* Ag3As11 [#8], -1% biaxial strain in the (001) plane: r²SCAN mean atomic volume 24.7 Å³/atom
* ZrSrF6 [#225]: PET-MAD-S 1.6 (machine-learned potential) (remark: without LO-TO splitting) highest optical phonon frequency at Γ 614 cm-1
* SnSiGe2 [#115], at 1 GPa: MACE-MPA-0 (machine-learned potential) mean atomic volume 24.6 Å³/atom
* ZnYPO [#166], +6.75% shear strain between [1-100] and [11-20]: r²SCAN (remark: without LO-TO splitting) highest optical phonon frequency at Γ 469 cm-1
* LiNaClI [#9]: LDA (remark: doubtful: it includes the strain energy of another functional's geometry) formation enthalpy -1.68 eV atom⁻¹
* Ga3Cu2InO6 [#12]: r²SCAN mean atomic volume 11.6 Å³/atom
* In2Ge2Ga2Te5Se [#38]: LDA (remark: doubtful: it includes the strain energy of another functional's geometry) formation enthalpy -0.19 eV atom⁻¹
* AlB7N8 [#156], -1% biaxial strain in the (0001) plane: r²SCAN lowest q = 0 optical phonon frequency ν_opt (minus sign if imaginary) 133.8 cm-1, directionally averaged lattice thermal conductivity κL at 300 K 289.6 W/mK, lattice contribution to the thermal conductivity normal to the c axis at 300 K 371.3 W/mK, κph ∥ c at 300 K 126.1 W/mK, lattice thermal conductivity (κxx + κyy + κzz)/3 at 300 K with one isotope per element 393.9 W/mK
* Zn3Cd2SeTe4 [#160]: GGA-PBEsol formation enthalpy -0.42 eV atom⁻¹
* KHS [P21/m], -1.2% biaxial strain in the (001) plane: GGA-PBEsol calculated VBM–CBM gap 3.26 eV
* Tl4CdP4S [#160]: LDA calculated VBM–CBM gap 0.00 eV
* ZnMgSe2 [#115], at 2 GPa: r²SCAN a-axis length 4.050 Å, cell length c 5.769 Å, volumetric mass density 4.346 g/cm³, mean NN distance 2.467 Å, smallest first-neighbour distance of zinc 2.447 Å, longest Zn bond length in the first coordination shell 2.447 Å
* GaSb3Se3Te3 [#6]: r2SCAN+rVV10 (remark: without LO-TO splitting) highest optical phonon frequency at Γ 213 cm-1
* CoNiCu2 [#123]: PET-OMat-S (machine-learned potential) (remark: doubtful: the cell and its end members may not have kept one structure) enthalpy of mixing ΔH_mix from the Pm-3m end members Ni3Co and Cu3Co 23.16 meV atom⁻¹
* Ga4AlP3Sb2 [R3m]: r2SCAN+SOC formation enthalpy -0.37 eV atom⁻¹
* ZrS2 [#166], on the lattice of ZrSe2: TPSS calculated lowest direct bandgap 1.775 eV
* HfSi5C6 [#146], -3% biaxial strain in the (0001) plane: r2SCAN+D3(BJ) average ε∞ 7.879, isotropically averaged refractive index n(λ → ∞) 2.807, birefringence n∥ − n⊥ relative to the optic axis 0.083
* B2NP [I-42d], +2% uniaxial strain along [100], other dimensions held: M06-SX calculated VBM–CBM gap 3.22 eV
* MgCu2SiSeSTe2 [#8]: rVV10+U bulk modulus 51 GPa
* Cu4PtIrMg2 [#139]: WC calculated VBM–CBM gap 0.00 eV
* Ca2LiNSe [#123]: PET-MAD-S 1.6+D3(BJ) (machine-learned potential) VRH shear modulus G 54.07 GPa, Hill-averaged Young's modulus 126.6 GPa, elastic stiffness constant C11 154.7 GPa, elastic stiffness constant C12 29.75 GPa, elastic stiffness constant C13 23.31 GPa, elastic stiffness constant C33 119.4 GPa
* LiGeP [#156]: MS2 conduction-band effective mass 0.42 m0
* MgTiAu2Si2 [P-6m2]: MACE-MPA-0 (machine-learned potential) formation enthalpy -0.41 eV atom⁻¹
* AlCoIrZr [#216]: GGA-PBEsol net magnetic moment μ 0.25 μB per atom